Computed values

crystal & space group & case & method & computed VBM–CBM gap [eV] & expt. \\
\hline
ScSbS & P4/nmm & +4.5% uniaxial strain along [001], other dimensions held & TPSS & 0.0 & - \\
tetragonal CoRh & P4/nmm & - & HSE06 hybrid DFT & 0.0 & - \\
triclinic Sn6H16O4P2 & P-1 & - & vdW-DF-cx & 2.1 & - \\
tetragonal YPd2Sn2 & I4/mmm & - & HSE06 hybrid DFT & 0.0 & - \\
monoclinic Cu4Al2InBS8 & C2 & (001)-plane biaxial strain: -1% & TM & 1.5 & - \\
TaNbS4 & R3m & - & optB86b-vdW & 0.0 & - \\
monoclinic SrBiO3 & - & (010)-plane biaxial strain: +1.5% & r2SCAN meta-GGA & 0.7 & - \\
C14N2H6SeS & P1 & at 1.5 GPa & HSE06+D3(BJ) & 2.1 & - \\
NbMo2Ni & R-3m & - & optB88-vdW & 0.0 & - \\
tetragonal La4Sn2O & I4/mmm & - & HSE06 hybrid DFT & 0.0 & - \\
Mn2Ga3 & P-3m1 & -3.6% biaxial strain in the (0001) plane, other dimensions held & PBEsol+DMFT & 0.0 & - \\
cubic Zr3TiN & Pm-3m & - & PBEsol+DMFT & 0.0 & - \\
monoclinic PdPtSn2S6 & Cm & - & HSE06 hybrid DFT & 2.0 & - \\
monoclinic HfNbCrN3 & C2 & - & HSE12s & 0.0 & - \\
monoclinic C10H10O2S2 & C2/c & - & HSE06+D3 & 4.7 & - \\
monoclinic AuAg2Sn4 & C2/m & (001)-plane biaxial strain: +3% & GGA-PBEsol & 0.0 & - \\
cubic HfCo2Sn & Pm-3m & - & r2SCAN meta-GGA & 0.0 & - \\
tetragonal calcium titanate perovskite & - & uniaxially strained by +0.75% along [110] & HSE06 hybrid DFT & 3.8 & unstrained CaTiO3 (Pnma): band gap 3.4 eV \\
trigonal Hf4ZrS9Te & P3m1 & (0001)-plane biaxial strain: +0.5% & HSE06+D3(BJ) & 0.0 & - \\
hexagonal perovskite barium nickelate & - & - & TPSS & 1.3 & - \\
monoclinic W3CrO12 & Cm & P = 20 GPa & HSE06 hybrid DFT & 2.2 & - \\
Sn2ZnN & P63/mmc & on the lattice of Ti2ZnN & MS0 & 0.0 & - \\
trigonal AgCuBrI & P3m1 & - & GW (G0W0@HSE06) & 2.3 & - \\
VTe2 & R3m & - & HSE06+D3(BJ) & 0.0 & - \\
monoclinic Tl6Fe2O5 & Cm & at the lattice parameters of K6Fe2O5 & GGA-PBEsol & 0.0 & - \\
rhombohedral Cd3MgS4 & R-3m & - & GGA-PBEsol & 0.6 & - \\
tetragonal Ni4In5 & I4/mmm & - & HISS & 0.0 & - \\
rhombohedral InGa6As7 & R3m & (0001)-plane biaxial strain: -2.4% & GW (G0W0@r²SCAN) & 1.2 & - \\
Mo7Co & Im-3m & - & r²SCAN-L & 0.0 & - \\
cubic PtAg3 & Pm-3m & applied [001]–[110] shear of +1.2% & HSE06 hybrid DFT & 0.0 & - \\
tetragonal RuTi3Al4 & P4/mmm & - & HSE06 hybrid DFT & 0.0 & - \\
corundum-type In2O3 & R-3c & +4.5% shear strain between [1-100] and [11-20] & r2SCAN meta-GGA & 1.7 & unstrained In2O3 (corundum type, R-3c): band gap 3.0 eV (approximate) \\